Computed values

Q: What does LAK give for interstitial O in a stack of amorphous Al2O3 between Ru(0001) electrodes (1.4 Å from the electrode's outer plane at interface 1, 10.5×10¹³ per cm²) (remark: one site in one model; includes a wider rearrangement of the stack; not checked against measurements)?
A: The E$_{f}$ at the electrode's E$_{F}$ (O$_{2}$ molecule reference) is -2.99 eV.

Q: What does r2SCAN ΔSCF give for the $\mathrm{H_{i}}$–$\mathrm{H_{i}}$ center in zinc blende SiGe (an ordered alloy, charge 0, atom: Si with 4 Ge at 2.39 to 2.43 Å, 2.2 Å from the defect) (remark: such values missed their lab check; one k-point can split like atoms by about 0.3 eV; the frozen core may make Si's shifts 10 to 20% too large)?
A: The ΔE$_{B}$(Si 2p) relative to the perfect crystal is 0.03 eV, the Si 2p initial-state CLS vs. defect-free bulk is 0.05 eV and the screening contribution to the Si 2p binding-energy shift with respect to the pristine crystal is -0.02 eV.

Task: estimate the ωB97M-V//ωB97X-D3(BJ) result for the gas-phase dissociation MoOCl(OiPr)⁻ → MoO(OiPr) + Cl⁻ (remark: not checked against measurements).
Answer: E$_{diss}$ at 0 K 2.38 eV

Task: estimate the ωB97X-D3(BJ) result for gaseous Si(NMe2)2 (name: bis(dimethylamido)silicon).
Answer: center-to-ligand Si-N separation 1.727 Å and angle between two Si–N bonds 105 degrees

Task: estimate the r2SCAN+rVV10 result for HfO$_{2}$ (polar orthorhombic Pca2₁) doped with Al on 12.5% of the cation sublattice and charge-balanced by vacancies on 3.12% of O sites ((001) film at -2% biaxial strain, one quasi-random Hf28Al4O62 cell) (remark: not checked against measurements; a more distorted form of the stress-free polar phase is lower).
Answer: cell parameter a 5.143 Å, b-axis length 4.874 Å and lattice parameter c 5.082 Å

Task: estimate the LAK on r2SCAN geometries result for Te-substituted Si$_{3}$Ge (P-4m2, 2.08% of Si atoms replaced, dopant density 7.5×10²⁰ cm⁻³) (ordered alloy, periodic array of neutral dopants, site beside 2 Si and 2 Ge, at the undoped r2SCAN lattice, site symmetry mm2, no spin-orbit coupling) (remark: the same calculation in HSE06 missed its lab check; another form is close in energy, and other methods may prefer it).
Answer: calculated change in the gap between the host-like VBM and CBM on doping -0.016 eV

Task: estimate the PBEsol (partly with r2SCAN force constants) + T-matrix and Boltzmann transport result for a $\mathrm{Cr_{Al}}$ center in corundum (Al$_{2}$O$_{3}$) (neutral, 3 unpaired electrons, averaged over directions) (remark: the same calculation in r2SCAN missed its lab check; leaves out scattering by the defect's spin or reorientation).
Answer: defect concentration at which κ$_{latt}$(300 K) is 10% below its defect-free value 1.9e+20 cm⁻³

Q: What does harmonic transition-state theory on optB88-vdW//rev-vdW-DF2 give for the reaction CC(O)O* → CCO* + O* on Cu(111) (remark: the same calculation in rev-vdW-DF2 missed its lab check on barriers)?
A: The 200 °C forward rate constant, log10(k/s⁻¹) is 9.6, the 300 °C forward rate constant, log10(k/s⁻¹) is 10.2, the 400 °C forward rate constant, log10(k/s⁻¹) is 10.6 and the log10 of the reverse rate constant in s⁻¹ at 300 °C, per site at unit coverages is 2.1.